DFT results

compound	space group	system	theory	remark	result
HfSiO4	I41/amd	interstitial H	DFT-HSE06	a lower state may be missing; the host's gap may be too narrow	transition level above valence band (+1/-1) 4.74 eV; transition level below conduction band (+1/-1) 2.47 eV
the gas-phase dissociation Si(OMe)2 → Si(OMe) + OCH3	-	-	r²SCAN-D4//ωB97X-D3(BJ)	not checked against measurements	bond dissociation energy at 0 K 4.52 eV
m-HfO2	-	Al on the Hf site, M_tot = 2 μ_B at q = +1, M_tot = 1 μ_B at q = 0	DFT-r2SCAN	the same atoms are lower as another defect; one charge would lose its carrier to a band; the host also self-traps holes; such energies were too low in their lab check	vertical photoionization energy (hole release from charge +1) 0.60 eV
the reaction Ir(EtCp)(cod)* → Ir(cyclo[C(CHCH3)CHCHCHCH])(cod)* + H* on Ir(211)	-	cod: 1,5-cyclooctadiene	RPBE//rev-vdW-DF2	this method puts whole depositions too far uphill	reaction energy (each species adsorbed separately) -1.27 eV